Simulation summary

| Formula | Case | Functional | Remark | Result |
|---|---|---|---|---|
| methyl-terminated amorphous SiO2 with residual OH (2.8 Si-CH3 and 1.4 OH per nm²), a model of SiOCH | reaction butanal → C4H8O(CH3)* (in which the surface's Si-C bond parts, with what it took from the surface in brackets), lateral cell area: 1.45 nm² | r²SCAN+rVV10 | this method missed its lab check on barriers; one patch of a glass that a learned potential made; the slab may have a lower form | activation barrier (from the adsorbed state) 2.65 eV; transition-state energy (relative to the separated reactants) 1.81 eV |
| Si(100)-2×1 with both atoms of every dimer capped by a single H | reaction Si-H* + Hf(NEtMe)4 → Si-NEtMe* + HfH(NEtMe)3 (ligand's swap with surface hydrogen), 1.18 nm² slab cell | ωB97M-V//r²SCAN+rVV10 | not checked against measurements; crowded by its periodic images | activation barrier (from the adsorbed state) 1.04 eV; transition-state energy (relative to the separated reactants) 0.03 eV; reverse barrier (from the adsorbed products) 0.80 eV |